First-principles data

PBE0-D3(BJ) run on the gas-phase reaction InEt2(hmds) + NH3 → InEt2(NH2) + SiMe3(NHSiMe3), hmds: bis(trimethylsilyl)amido (remark: not checked against measurements) finished: ΔrH(298 K) = 26.2 kJ mol⁻¹, entropy change of the reaction at 298 K and 1 bar = 45 J/(mol K)
CCSD(T)//ωB97X-D3(BJ) run on cleavage of the Zr(NH2)2–NH2 bond in gas-phase Zr(NH2)3 (remark: not checked against measurements; a ground state's spin is unsure) finished: dissociation energy at 0 K = 4.52 eV
ωB97M-V//r2SCAN+rVV10 run on amorphous Ta2O5 with 4.7 OH/nm², H2O adsorbed on a full inhibitor layer of trimethoxy(propyl)silane (bound by Si(nPr)(OMe)3 + H* → SiC5H13O2* + CH4O; 1.6 per nm²), slab cell with a surface area of 1.27 nm² (remark: r2SCAN+rVV10 missed its lab check on layers' densities and losses; one patch of a glass that a learned potential made; the slab has a lower form) finished: ΔE_ads for the molecularly adsorbed state (negative = stable) = -0.49 eV
DD-PBE0 on HSE06 geometries run on zinc-blende GaAs [F-43m], vacancy of As, charge +2, spin 1/2, about C3v symmetry, nucleus: Ga with 4 As at 2.45 to 2.48 Å, 3.82 Å from the atom with the most spin, mean of 3 alike (remark: this charge is never the stable one; the isotropic part lacks core polarization) finished: isotropic hyperfine parameter a(⁶⁹Ga) = 16.8 MHz, dipolar hyperfine coupling T(⁶⁹Ga) (A∥ = A_iso + 2T) = 1.66 MHz
scalar-relativistic CCSD(T) run on free pair of neutral argon atoms, lowest-energy state found, with respect to the isolated atoms (remark: the same calculation in r2SCAN missed its lab check on noble gases' repulsion below 80 eV) finished: interatomic potential energy U(r) at r = 0.5 Å = 783.2 eV, interatomic potential energy U(r) at r = 0.6 Å = 484.4 eV, interatomic potential energy U(r) at r = 0.7 Å = 323.0 eV, interatomic potential energy U(r) at r = 0.8 Å = 216.7 eV, interatomic potential energy U(r) at r = 0.9 Å = 143.8 eV, interatomic potential energy U(r) at r = 1.1 Å = 65.27 eV
a mean-field microkinetic model on rev-vdW-DF2 (worse than guessing on published processes) run on thermal atomic layer deposition of Mo on Mo(110) using Mo((CH3)3CN)2(N(CH3)2)2 followed by CH3CH(CH3)OH, doses: 10 Pa for 2 s then 100 Pa for 10 s, with 5 s purges (remark: this model missed its lab check; the model has no sink for the precursor's carbon, so any that stays limits growth; saturation is unsure, as dense layers rebuild the surface; no growth of Mo, with solid MoC favoured; that may be false, as this functional puts deposition too far uphill) finished: net growth per cycle of molybdenum at a deposition temperature of 400 °C = 0.00 atoms/nm²
rev-vdW-DF2 on r2SCAN+rVV10 geometries run on one Cr atom on free-standing pristine monolayer 1T-PtSe2 (remark: the same calculation in r2SCAN+rVV10 missed its lab check; may not be converged) finished: transition-state energy for penetration relative to the free atom = -1.52 eV
ωB97M-V//ωB97X-D3(BJ) run on gaseous SnCl2(NMe2)⁺, cation of: dichloro(dimethylamido)tin finished: spin multiplicity of the lowest electronic state = 1
r2SCAN+rVV10 run on a free-standing (010) film of 6 cation layers cut from polar orthorhombic (Pca21) Hf0.5Zr0.5O2, polar axis c, Hf and Zr in alternate planes, with 1 × (O replaced by NH) on each face per 27 Å² cell (remark: not checked against measurements; sensitive to the arrangement of H) finished: abs. face-to-face vacuum-level offset = 0.04 eV, ionisation energy minus that of the adsorbate-free film (taken from the bulk valence band edge, mean of both sides) = -0.84 eV
transition-state theory on optB88-vdW//r2SCAN+rVV10 run on bare Ru(0001), reaction Ru(chd)(CO)3 → Ru(chd)(CO)2* + CO* (Ru(chd)(CO)3 = tricarbonyl(1,3-cyclohexadiene)ruthenium) at a full inhibitor layer of butanal (bound by butanal → C4H7O* + ½ H2; 3.8 per nm²), 1.57 nm² cell, gas at 10 Pa (remark: not checked against measurements; a product has no bond to the surface, and might desorb; an unconfirmed saddle; with estimated vibrations) finished: log k_b (base 10, backward reaction, s⁻¹) at 250 °C = -0.7
r2SCAN on HSE06 geometries run on ZnO, defect pair of a Zn vacancy and Ga substituting for Zn, charge 0, spin 1/2, about C1 symmetry, nucleus: Zn with 4 O at 1.97 to 1.98 Å, 3.55 Å from the atom with the most spin (remark: the isotropic part lacks core polarization) finished: ⁶⁷Zn isotropic hyperfine interaction A_iso = -3.35 MHz, b(⁶⁷Zn) (hyperfine convention A∥ = a + 2b) = -0.36 MHz
r²SCAN run on Cu [No. 225], B_i–F_Cu defect pair, 108-site supercell, pair distance 1.42 Å, no shared host neighbors, B coordinated to 4 Cu finished: displacement of F from the ideal lattice site = 0.52 angstrom